Crystal; Space group; System; Method; Result
Mg2CdZnO4; Pm; neutral Cd monovacancy (site 2 of 2), 32-atom simulation cell; HISS; "calculated maximum gap around the Fermi energy 1.449 eV; calculated E_gap (HOMO-LUMO) 0.866 eV; total spin magnetic moment of the cell 2 Bohr magnetons; maximum local spin moment 0.733 Bohr magnetons"
(110)-oriented AgCu7 surface; P4/mmm; t_film = 9.2 Å; DFT-r2SCAN; γ_surf 1.47 J m⁻²